| crystal | space group | functional | result |
|---|---|---|---|
| CaYZn$_{2}$ | Fm$\bar{3}$m | r²SCAN | Ca 3d projected DOS at the Fermi level (states/eV per Ca atom) 0.44; Y 4d projected DOS at the Fermi level (states/eV per Y atom) 1.00; Zn 3d projected DOS at the Fermi level (states/eV per Zn atom) 0.009 |
| MgNiO$_{2}$ | R$\bar{3}$m | r2SCAN+U | Pugh's ratio B/G 1.56; speed of longitudinal sound waves 8.23 km/s; transverse wave speed c$_{T}$ 4.84 km/s; average elastic wave velocity v$_{m}$ 5.36 km/s; T$_{D}$ 761 K; minimum lattice thermal conductivity 2.3 W m⁻¹ K⁻¹ |
| CuAu$_{4}$Zn$_{2}$Al | R$\bar{3}$m | r²SCAN | formation energy per atom -0.22 eV atom⁻¹ |
| Cs2VTe2Se | C2/m | r2SCAN+rVV10 | n(Te 5p) per atom summed over filled states 4.8; centre of gravity of the occupied Te 5p states with respect to the top of the valence band -1.49 eV; n(Se 4p) per atom summed over filled states 4.7; centre of gravity of the occupied Se 4p states with respect to the top of the valence band -2.79 eV |
| InCr$_{2}$F$_{6}$ | C2 | r2SCAN+U | C$_{46}$ -3.0 GPa |
| Ag$_{3}$Zn$_{3}$In | P6$_{3}$/m | r²SCAN | hyperbolic spectral bandwidth Δ(ħω) 0.00 eV; ⟨ε$_{2}$^inter⟩ (800–2500 nm) 41 |
| CuFeF$_{5}$ | P$\bar{1}$ | HSE06 | calculated band gap 5.03 eV |
| LaPt$_{2}$In$_{7}$ | I4/mmm | r²SCAN | total DOS at the Fermi energy calculated with SOC 0.32 per eV per atom |
| Mg$_{3}$Zn$_{13}$ | Amm2 | r²SCAN | N(E$_{F}$) 0.30 per eV per atom |
| YZr$_{2}$Ni | P4mm | r²SCAN | ρλ figure of merit along the worst transport axis 25.5 ×10⁻¹⁶ Ω m² |
| Hf2Rh2BiAs | Pm | r²SCAN | formation energy per atom -0.87 eV atom⁻¹ |
| Co$_{2}$HTeO$_{6}$ | P1 | HSE06 | calculated direct gap E$_{g}$^dir 3.97 eV; bandgap calculated with spin–orbit coupling (SOC) 3.84 eV |
| aluminum orthovanadate | P$\bar{1}$ | GW (G0W0 from r2SCAN) | calculated direct gap E$_{g}$^dir 5.64 eV; quasiparticle residue at the top of the valence band 0.75; quasiparticle weight at the conduction band minimum 0.74 |
| Sc$_{7}$BiP$_{5}$ | Cmcm | r²SCAN | average Bader volume of Sc 12.1 Å3; average Bader volume of Bi 41.6 Å3; average Bader volume of P 28.0 Å3 |
| Sc$_{2}$MgZn$_{3}$ | P$\bar{3}$m1 | r²SCAN | λ at the reflectance dip 410 nm; dip reflectivity R$_{dip}$ 46 % |
| CaAl$_{2}$SiO$_{6}$ | C2/c | r²SCAN | VB1–VB2 splitting 0.09 eV |